Calculated properties

| Formula | System | Method | Remark | Electron injection barrier at the electrode from which the polarization points away [eV] | Electron Schottky barrier height with polarization pointing toward the interface [eV] | p-type SBH (polarization away from the interface) [eV] | Hole SBH at the interface on the head side of the polarization vector [eV] |
|---|---|---|---|---|---|---|---|
| SrRuO₃/t-PbTiO₃ (P4mm)/SrRuO₃ (001) junction with RuO₂-terminated electrodes at zero bias (short circuit) | 25 cation layers, PbO-terminated, cubic perovskite SrRuO₃ strained to match the film, abrupt interfaces, single domain | PBEsol with a finer k-mesh on r²SCAN+rVV10 geometries | the same calculation in HSE06 missed its lab check; carriers spilled into the film in r2SCAN+rVV10, so barriers and fields reflect a pinned band edge, not the interface | 1.04 | -0.07 | 0.62 | 1.73 |
| short-circuited Pt(111)/Pca2_1-ZrO₂(001)/Pt(111) heterostructure | 8-cation-layer monodomain film, abrupt interfaces, face-centered cubic platinum strained to match, cubic fluorite as the polarization reference | PBEsol on r²SCAN+rVV10 geometries | the same calculation in HSE06 missed its lab check; the electrode is strained by up to 5.3%; an electrode reconstructed | 2.29 | 2.38 | 1.53 | 1.44 |